First-principles data

At the r2SCAN+rVV10 level, antipolar o-HfO₂ (Pbca) doped with 6.25 cat.% Gd and with F on 3.12% of the anion sites (zero pressure, one Hf₃₀Gd₂O₆₂F₂ SQS) shows a mean Gd charge state from Bader partitioning, positive for electron loss of 2.22 e, a mean Hf charge state from Bader partitioning, positive for electron loss of 2.73 e, a mean O charge state from Bader partitioning, positive for electron loss of -1.37 e and a mean F charge state from Bader partitioning, positive for electron loss of -0.82 e.
According to r2SCAN+rVV10, the polar Pca2₁ phase of HfO₂ with 6.25 cat.% Gd and compensating vacancies on 1.56% of O sites (polar-phase (001) in-plane lattice, ε_∥ = +3%, this phase in its lowest-energy epitaxial orientation, single quasirandom Hf₃₀Gd₂O₆₃ supercell) has a mean Gd charge state from Bader partitioning, positive for electron loss of 2.21 e, a mean Hf charge state from Bader partitioning, positive for electron loss of 2.73 e and a mean O charge state from Bader partitioning, positive for electron loss of -1.37 e.